First-principles data

According to r2SCAN meta-GGA, the (012) face of Zr2CoP [P2_1/m] has a surface formation energy of 1.64 J m⁻². At the r2SCAN meta-GGA level, the (111) face of Rh2TaGa [Fm-3m] shows a surface formation energy of 1.62 J m⁻². According to r²SCAN+rVV10, the (11-26) face of CuGeAsTe [R3m] has a surface formation energy of 0.55 J m⁻². According to r²SCAN+rVV10, the (201) surface of Hf2Cr2C3 [C2/m] has a surface formation energy of 2.41 J m⁻². According to r2SCAN meta-GGA, the (110) surface of SrNi4Zn8 [I4/mmm] (no spin) has a surface formation energy of 1.18 J m⁻². At the r2SCAN meta-GGA level, the (10-11) face of Ti4GeN3 [P6_3/mmc] shows a surface formation energy of 1.84 J m⁻². According to r²SCAN+rVV10, the (100) face of SiAs4S8 [F-43m] has a surface formation energy of 0.26 J m⁻². According to r²SCAN+rVV10, the (310) face of Ba4As3 [I-43d] has a surface formation energy of 0.58 J m⁻².